Computed values

Within DFT-r2SCAN, W6Nb3Mo3Pt4 in Fmm2 (remark: doubtful: it includes the strain energy of another functional's geometry) is found to have a formation energy referenced to the P-4m2 phases of W3Mo3Pt2 and W3Nb3Pt2 of -1.334 meV per atom. Within DFT-r2SCAN, W6Nb5MoPt4 in I-42m (remark: doubtful: it includes the strain energy of another functional's geometry) is found to have a formation energy referenced to the P-4m2 phases of W3Mo3Pt2 and W3Nb3Pt2 of 2.370 meV per atom.